Computed values

formula	system	functional	remark	result
amorphous Ga-Zn oxide (Ga:Zn = 1:5)	O vacancy holding one H (charge 0; as H on metal; the missing O was bonded to 4 Zn; nearest metals Zn at 1.9 Å, Zn at 2.0 Å, Zn at 2.1 Å, Zn at 2.4 Å and Zn at 3.6 Å)	DFT (r2SCAN)	not checked against measurements; a learned potential made the glass; this form is never the stable one in HSE06	overall ESR hyperfine broadening from In, Ga and H nuclei (standard deviation σ) 1.6 mT; rms EPR linewidth ΔB_rms (whole pattern, In, Ga and H hyperfine structure, top-contributing nucleus left out) 0.5 mT; spin participation ratio (as a fraction of a cell of about 150 atoms) 0.051
a-GaZnO (Ga:Zn = 5:1)	O vacancy with one H 2.5 Å away (charge 0; as H on metal; the missing O was bonded to 2 Ga and 1 Zn; the metals nearest to the vacant site are Ga at 1.7 Å, Ga at 1.8 Å, Zn at 2.4 Å, Ga at 2.9 Å and Ga at 3.1 Å)	HSE06 on r2SCAN geometries	not checked against measurements; a learned potential made the glass; this form is never the stable one in HSE06	overall ESR hyperfine broadening from In, Ga and H nuclei (standard deviation σ) 50.3 mT; rms EPR linewidth ΔB_rms (whole pattern, In, Ga and H hyperfine structure, top-contributing nucleus left out) 21.5 mT; spin participation ratio (as a fraction of a cell of about 170 atoms) 0.040
a-GaZnO (Ga:Zn = 1:2)	O vacancy holding one H (charge 0; as H on metal; the missing O was bonded to 3 Ga; nearest metals Ga at 1.7 Å, Ga at 1.9 Å, Ga at 2.3 Å, Zn at 3.4 Å and Zn at 3.7 Å)	HSE06 on r2SCAN geometries	not checked against measurements; a learned potential made the glass; it may ionize in a larger cell; this form is never the stable one in HSE06	overall ESR hyperfine broadening from In, Ga and H nuclei (standard deviation σ) 131.2 mT; rms EPR linewidth ΔB_rms (whole pattern, In, Ga and H hyperfine structure, top-contributing nucleus left out) 10.3 mT; spin participation ratio (as a fraction of a cell of about 160 atoms) 0.029
amorphous oxide with a metal composition of In:Ga:Zn = 4:1:1	O vacancy with one H 4.0 Å away (charge 0; as H on metal; the missing O was bonded to 3 In and 1 Ga; the metals nearest to the vacant site are In at 1.8 Å, In at 1.9 Å, In at 2.5 Å, In at 3.3 Å and In at 3.4 Å)	DFT (r2SCAN)	not checked against measurements; a learned potential made the glass; it may ionize in a larger cell; this form is never the stable one in HSE06	overall ESR hyperfine broadening from In, Ga and H nuclei (standard deviation σ) 243.0 mT; rms EPR linewidth ΔB_rms (whole pattern, In, Ga and H hyperfine structure, top-contributing nucleus left out) 163.7 mT; spin participation ratio (as a fraction of a cell of about 170 atoms) 0.059